[HSE06@PBE] 2H-AlAuO2, (0001)-plane biaxial strain: +1%, cell clamped out of plane: calculated E_g (direct) = 2.521 eV
[DFT-r2SCAN] WTiO5 [Pmc21, no. 26], +2% equibiaxial strain in (001): effective mass of electrons = 1.38 m0
[SevenNet-0 (machine-learned potential)] Cu2WTi [P4mm, no. 99] (remark: doubtful: it relaxed to a cell whose proportions differ from the given one's by over 8%): softest optical mode frequency at q = 0 (negative if unstable) = 128.1 cm-1
[DFT-PBEsol] VTa5C4 [P-3m1, no. 164]: mass density = 13.22 g/cc, average nearest-neighbour interatomic distance = 2.141 angstrom, lattice parameter a = 3.081 angstrom, unit-cell edge length c = 15.34 angstrom, mean first-shell distance ⟨R⟩ for the Ta site = 2.162 angstrom